Computed values

Task: estimate the DD-PBE0 on HSE06 geometries result for a Ni dopant on an Al site in α-Al<sub>2</sub>O<sub>3</sub> (space group R-3c) (charge 0, spin 1/2, about C1 symmetry, nucleus: O with 3 Al at 1.85 to 1.96 Å and 1 Ni at 1.98 Å, 1.98 Å from the atom with the most spin).
Answer: isotropic part of the ¹⁷O hyperfine tensor -33.6 MHz, anisotropic ¹⁷O hyperfine coupling constant b (A∥ = a + 2b) -7.59 MHz, electric quadrupole interaction constant eQV_zz/h of O-17 2.65 MHz and integrated spin magnetization in the atom's Voronoi volume 0.035 electrons

Q: What does DD-PBE0 on HSE06 geometries give for the complex formed by a N dopant on an O site and a N dopant on an O site in MgO (space group Fm-3m) (charge -1, spin 1/2, about D2h symmetry, nucleus: O with 6 Mg at 2.10 to 2.13 Å, 3.01 Å from the atom with the most spin, mean of 2 alike)?
A: The isotropic part of the ¹⁷O hyperfine tensor is -6.78 MHz, the anisotropic ¹⁷O hyperfine coupling constant b (A∥ = a + 2b) is -3.19 MHz, the electric quadrupole interaction constant eQV_zz/h of O-17 is -0.19 MHz and the integrated spin magnetization in the atom's Voronoi volume is 0.018 electrons.

Task: estimate the DD-PBE0 on HSE06 geometries result for the complex formed by a Ba dopant on a Hf site and a S dopant on an O site in monoclinic HfO<sub>2</sub> (space group P2<sub>1</sub>/c) (charge -1, spin 1/2, on the O site with 3 Hf at a mean 2.08 Å, about C1 symmetry, nucleus: O with 4 Hf at 2.14 to 2.29 Å, 2.89 Å from the atom with the most spin) (remark: this charge is never the stable one).
Answer: isotropic part of the ¹⁷O hyperfine tensor -5.80 MHz, anisotropic ¹⁷O hyperfine coupling constant b (A∥ = a + 2b) -2.05 MHz, electric quadrupole interaction constant eQV_zz/h of O-17 -1.11 MHz and integrated spin magnetization in the atom's Voronoi volume 0.012 electrons

Q: What does r2SCAN on HSE06 geometries give for Si on Hf's site next to interstitial H in HfZrO4 (space group Pc) (polar orthorhombic phase, Hf and Zr in alternate (001) planes, charge 0, spin 1/2, about C1 symmetry, nucleus: O with 1 Si at 1.64 Å, 1 Hf at 2.21 Å and 1 Zr at 2.22 Å, 1.64 Å from the atom with the most spin) (remark: this charge is never the stable one; in a test radical the isotropic part was over 25% off the all-electron value)?
A: The isotropic part of the ¹⁷O hyperfine tensor is -59.0 MHz and the anisotropic ¹⁷O hyperfine coupling constant b (A∥ = a + 2b) is -12.5 MHz.

Task: estimate the PBEsol on HSE06 geometries result for the complex formed by an Y dopant on a Zr site and an Y dopant on a Zr site in baddeleyite (ZrO<sub>2</sub>) (charge -1, spin 1/2, about C1 symmetry, nucleus: O with 1 Zr at 2.12 Å and 2 Y at 2.27 to 2.34 Å, with the most spin) (remark: this charge is never the stable one).
Answer: isotropic part of the ¹⁷O hyperfine tensor -17.7 MHz, anisotropic ¹⁷O hyperfine coupling constant b (A∥ = a + 2b) -77.9 MHz, electric quadrupole interaction constant eQV_zz/h of O-17 -9.33 MHz and integrated spin magnetization in the atom's Voronoi volume 0.542 electrons

Task: estimate the DD-PBE0 on HSE06 geometries result for the complex formed by a S dopant on an O site and F in an interstitial position in alpha-quartz SiO<sub>2</sub> (space group P3<sub>2</sub>21) (charge 0, spin 1/2, about C1 symmetry, nucleus: O with 2 Si at 1.61 to 1.62 Å, 2.89 Å from the atom with the most spin).
Answer: isotropic part of the ¹⁷O hyperfine tensor -10.6 MHz, anisotropic ¹⁷O hyperfine coupling constant b (A∥ = a + 2b) -4.73 MHz, electric quadrupole interaction constant eQV_zz/h of O-17 -5.12 MHz and integrated spin magnetization in the atom's Voronoi volume 0.029 electrons

Q: What does HSE06 hybrid DFT give for a vacancy of O next to a vacancy of Y in cubic Y2O3 (space group Ia-3) (charge 0, spin 1/2, on the Y site with 6 O at a mean 2.28 Å, about C1 symmetry, nucleus: O with 3 Y at 2.28 to 2.39 Å, with the most spin) (remark: this charge is never the stable one)?
A: The isotropic part of the ¹⁷O hyperfine tensor is -42.4 MHz, the anisotropic ¹⁷O hyperfine coupling constant b (A∥ = a + 2b) is -128 MHz, the electric quadrupole interaction constant eQV_zz/h of O-17 is -15.4 MHz, the electric field gradient asymmetry parameter is 0.04, the integrated spin magnetization in the atom's Voronoi volume is 0.888 electrons and the spin-up minus spin-down s occupation in the atom's PAW sphere is 0.012 electrons.